GeSi₂ [C2/m, monoclinic], neutral vacant silicon site (site 3 of 4), periodic cell with 72 atoms by r²SCAN → calculated occupied-unoccupied gap 0.000 eV
Fe [Fm3̄m, cubic], (001) surface plane, film 8.5 angstroms in thickness by GGA-PBEsol (remark: doubtful) → electronic density of states near the Fermi level (within about 0.2 eV) 2.262 states/eV per atom
ZrTiSeSO4, sheet by HSEsol → calculated VBM–CBM gap 1.7 eV
CdRbBr₃ [Pm3̄m, cubic] by PET-OMat-S (machine-learned potential) → VRH shear modulus G 10.20 GPa, VRH-averaged elastic modulus E 26.94 GPa, single-crystal elastic constant C11 44.32 GPa, single-crystal elastic constant C12 15.31 GPa, single-crystal elastic constant C44 8.04 GPa, Voigt-Reuss-Hill Poisson ratio ν_VRH 0.320
GeCSi₆ [R3, rhombohedral] by GGA-PBEsol → electronic density of states near the Fermi level (within about 0.4 eV) 0.145 states/eV per atom
In3GaPSb3 [Pmm2], neutral Ga vacancy, 32-atom cell, from the pure elements by MACE-MPA-0 (machine-learned potential) → energy of formation 1.2 eV
GaSe, silicon replacing gallium in a sheet, substituted fraction x = 1/18 by GGA-PBEsol (remark: doubtful) → total magnetization of the cell 0.492 μ_B, largest single-site spin moment (m_max) 0.026 μ_B
TaAlCSi [R3m, rhombohedral], gallium replacing silicon, substituted fraction x = 1/7 by SevenNet-l3i5 (machine-learned potential) (remark: doubtful: it relaxed to a cell whose proportions differ from the given one's by over 8%) → substitution energy 0.0 eV
Ti₂Zr₂CN₃ [R3̄m, rhombohedral], hydrogen replacing nitrogen (next to 3 Ti and 3 Zr), substituted fraction x = 1/12 by GGA-PBEsol → electronic density of states near the Fermi level (within about 0.4 eV) 0.322 states/eV per atom
ordered Hg₀.₄Zn₀.₆Se₀.₂Te₀.₈ [Imm2, orthorhombic], (010) surface plane, film 4.3 angstroms in thickness by LDA → mean nearest-neighbour (NN) spacing 2.551 Å, extent of the slab's atomic coordinates along the surface normal 3.059 Å, shortest interatomic distance 2.450 Å
open-framework Si (Si24) [Cmcm, orthorhombic], neutral silicon vacancy (site 2 of 3), periodic cell with 36 atoms by HSE → calculated occupied-unoccupied gap 0.000 eV, largest single-site spin moment (m_max) 0.185 μ_B
ordered Mg₀.₂₅Cd₀.₅Hg₀.₂₅Se [Cm, monoclinic], (010) surface plane, film 10.7 angstroms in thickness by WC (remark: doubtful: it includes the strain energy of another functional's geometry) → surface formation energy 0.3 J m-2
NbNaO₃ [R3c, rhombohedral], (112̄0) surface plane, film 5.4 angstroms in thickness by GGA-PBE → IP 5.5 eV
ordered Sn₀.₅Ge₀.₅ [F4̄3m, cubic], (110) surface plane, 6.5 Å slab, dangling bonds saturated with H by GGA-PBE → IP 4.7 eV
SiO₂ [P6₃22, hexagonal], boron replacing silicon, substituted fraction x = 1/12 by GGA-PBEsol (remark: doubtful: the cell's symmetry or starting geometry may have kept it from a lower structure) → calculated widest band gap in the vicinity of the Fermi level 5.255 eV, calculated occupied-unoccupied gap 0.000 eV; vs measured: undoped SiO2 (quartz, P3121): band gap 9.0 eV (approximate)
SnHfSi₂O₈ [I4̄m2, tetragonal], antimony replacing tin, substituted fraction x = 1/4 by GGA-PBE → a 6.630 Å, lattice parameter c 6.063 Å, average distance from the dopant site to its 8 nearest neighbors 2.255 Å, volumetric strain based on volume per atom 0.803 %